DFT results

DFT (r2SCAN) gives Zn₅CuTi₆ in Cmmm a net magnetic moment μ of 0.00 μ_B/atom. DFT (r2SCAN) predicts that Pt₉CoTi₂ in P4/mmm has a net magnetic moment μ of 0.00 μ_B/atom. DFT (r2SCAN) gives LaFe2SiN in Cmcm a net magnetic moment μ of 0.00 μ_B/atom. r2SCAN+U predicts that IrZn₂CuO₆ in P2₁/c has a net magnetic moment μ of 0.00 μ_B/atom.